- SnCdAg2Se2S2 (C2), phosphorus-for-sulfur substitution: r2SCAN+rVV10, against HSE06's band edges deepest defect level measured from the nearest band edge 0.19 eV, depth of the donor charge transition level from the CBM 0.88 eV, acceptor level position above Ev 0.83 eV, classical carrier capture barrier ΔEb 0.61 eV, acceptor-related emission peak energy 0.65 eV
- In2HgCu2S5 (Cm), vanadium-for-copper substitution: r2SCAN, against HSE06's band edges deepest defect level measured from the nearest band edge 0.08 eV
- Be2Si2As3P (C2), germanium-for-arsenic substitution: r2SCAN, against HSE06's band edges deepest defect level measured from the nearest band edge 0.28 eV, acceptor level position above Ev 0.28 eV, classical carrier capture barrier ΔEb 3.88 eV, acceptor-related emission peak energy 1.23 eV
- In2AlSb3 (I-4m2), interstitial H: r2SCAN+rVV10, against HSE06's band edges deepest defect level measured from the nearest band edge 0.36 eV, depth of the donor charge transition level from the CBM 0.57 eV, acceptor level position above Ev 0.36 eV, formation energy of interstitial H⁺ with the Fermi level at the valence band maximum 1.48 eV
- SnK2Se2 (P21/c), arsenic-for-selenium substitution: r2SCAN+rVV10, against HSE06's band edges deepest defect level measured from the nearest band edge 0.53 eV, acceptor transition level of the dopant relative to the valence-band maximum 1.18 eV
- Be2GeSiN4 (I-4), lithium-for-beryllium substitution: r2SCAN, against HSE06's band edges deepest defect level measured from the nearest band edge 1.02 eV, acceptor transition level of the dopant relative to the valence-band maximum 1.02 eV
- orthorhombic TiCaO3 (Pnma), gold at an interstitial site: r2SCAN, against HSE06's band edges deepest defect level measured from the nearest band edge 1.64 eV
- ordered GaSb0.25As0.75 (P-43m), aluminum at an interstitial site: r2SCAN+rVV10, against HSE06's band edges deepest defect level measured from the nearest band edge 0.24 eV
- 3C-SiC, manganese at an interstitial site: r2SCAN, against HSE06's band edges deepest defect level measured from the nearest band edge 0.88 eV
- BeSiAsP (Cc), lithium-for-beryllium substitution: a hydrogen-like model (on r2SCAN's band mass) (remark: a hydrogen-like estimate) deepest defect level measured from the nearest band edge 0.05 eV, acceptor level position above Ev 0.05 eV
- Sr7W4O19 (C2/m), interstitial P: r2SCAN, against HSE06's band edges deepest defect level measured from the nearest band edge 1.94 eV
- ordered ZnTe0.8Se0.2 (P3m1), lithium-for-zinc substitution: a hydrogen-like model (on r2SCAN+rVV10's band mass) (remark: a hydrogen-like estimate) deepest defect level measured from the nearest band edge 0.10 eV, acceptor transition level of the dopant relative to the valence-band maximum 0.10 eV
- Y2CaO4 (Fd-3m), holmium at an interstitial site: r2SCAN, against HSE06's band edges deepest defect level measured from the nearest band edge 0.93 eV
- AgNaCl4 (P21/c), hydrogen at an interstitial site: r2SCAN+rVV10, against HSE06's band edges deepest defect level measured from the nearest band edge 0.93 eV, depth of the donor charge transition level from the CBM 0.95 eV, formation energy of interstitial H⁺ with the Fermi level at the valence band maximum -1.05 eV
- InBiTe3 (P21/m), hydrogen at an interstitial site: r2SCAN+rVV10, against HSE06's band edges deepest defect level measured from the nearest band edge 0.30 eV, depth of the donor charge transition level from the CBM 0.30 eV, acceptor level position above Ev 0.40 eV, formation energy of interstitial H⁺ with the Fermi level at the valence band maximum 0.80 eV
- BaGa2Sb2 (Pnma), interstitial H: a hydrogen-like model (on r2SCAN+rVV10's band mass) (remark: a hydrogen-like estimate) deepest defect level measured from the nearest band edge 0.01 eV, depth of the donor charge transition level from the CBM 0.01 eV